| compound | case | theory | remark | result |
|---|---|---|---|---|
| amorphous indium gallium oxide with an atomic In:Ga ratio of 1:2 | O atom (of a hydroxyl; neighbours Ga at 1.93 Å (which has 5 O), In at 2.41 Å (7 O); H at 0.971 Å; 0.97 Å from the defect) at interstitial H (charge +1; as a hydroxyl; nearest metals Ga at 2.3 Å, In at 2.7 Å, Ga at 3.1 Å, In at 3.3 Å and Ga at 3.3 Å), broadened by 1 eV, energy scale aligned to the experimental peak of ZnO | LAK with a full core hole on r2SCAN geometries | such values missed their lab check; a learned potential made the glass | onset energy of the oxygen K-edge NEXAFS spectrum at the 0.25 Mb level 533.61 eV; centroid energy of the O K-edge absorption spectrum between 528 and 548 eV 538.92 eV; E_peak (O K-edge XAS, peak 1 of 3) 535.4 eV; O K-edge absorption peak energy (2nd of 3 peaks) 539.0 eV; energy position of peak 3 of 3 in the O K-edge absorption spectrum 546.3 eV |
| low-density amorphous InGaZnO₄ (5.24 g/cm³) | O atom (neighbours Ga at 1.81 Å (which has 4 O), Zn at 1.93 Å (4 O), In at 2.04 Å (5 O)), non-defective cell, melt-quench realization 5, spectrum broadened by 1 eV, photon energies calibrated using the experimental ZnO peak | LAK with a full core hole on r2SCAN geometries | such values missed their lab check; a learned potential made the glass | onset energy of the oxygen K-edge NEXAFS spectrum at the 0.25 Mb level 532.17 eV; centroid energy of the O K-edge absorption spectrum between 528 and 548 eV 538.65 eV; E_peak (O K-edge XAS, peak 1 of 4) 534.1 eV; O K-edge absorption peak energy (2nd of 4 peaks) 535.9 eV; energy position of peak 3 of 4 in the O K-edge absorption spectrum 537.5 eV; oxygen K-edge absorption peak energy (4th of 4 peaks) 540.3 eV |
| amorphous Ga-Zn oxide (Ga:Zn = 2:1) | O atom (neighbours Ga at 1.84 Å (which has 4 O), Ga at 1.87 Å (5 O), Zn at 2.08 Å (4 O), Zn at 2.17 Å (5 O); 2.47 Å from the defect) at an O vacancy (charge +2; the missing O was bonded to 3 Ga; nearest metals Ga at 2.4 Å, Ga at 2.5 Å, Ga at 2.6 Å, Ga at 2.8 Å and Zn at 3.0 Å), 1 eV broadening, energy scale calibrated to ZnO's measured peak | LAK with a full core hole on r2SCAN geometries | such values missed their lab check; a learned potential made the glass; includes a lasting rearrangement of the glass | onset energy of the oxygen K-edge NEXAFS spectrum at the 0.25 Mb level 532.97 eV; centroid energy of the O K-edge absorption spectrum between 528 and 548 eV 538.87 eV; E_peak (O K-edge XAS, peak 1 of 2) 535.1 eV; O K-edge absorption peak energy (2nd of 2 peaks) 537.2 eV |
| amorphous In-Zn oxide (In:Zn = 2:1) | O atom (neighbours In at 2.07 Å (which has 5 O), In at 2.19 Å (6 O), In at 2.29 Å (6 O), In at 2.40 Å (6 O)), defect-free, quenched sample 5, 1 eV broadening, energy scale calibrated to ZnO's measured peak | LAK with a full core hole on r2SCAN geometries | such values missed their lab check; a learned potential made the glass | onset energy of the oxygen K-edge NEXAFS spectrum at the 0.25 Mb level 530.55 eV; centroid energy of the O K-edge absorption spectrum between 528 and 548 eV 538.14 eV; E_peak (O K-edge XAS, peak 1 of 3) 533.0 eV; O K-edge absorption peak energy (2nd of 3 peaks) 537.9 eV; energy position of peak 3 of 3 in the O K-edge absorption spectrum 539.5 eV |